First-principles data

the B20 CoSi(001) / about 10 Å of melt-quenched TaN / B20 CoSi(001) junction, the lowest in energy of 3 small samples, listed from the bottom up, close-packed rows parallel | r2SCAN (remark: a learned potential made the glass) | area-normalized net Bader charge of the bottom CoSi slab -3.4 e/nm² | Q_Bader/A of the TaN 7.3 e/nm² | net Bader charge per area σ_Bader of the upper CoSi -3.9 e/nm²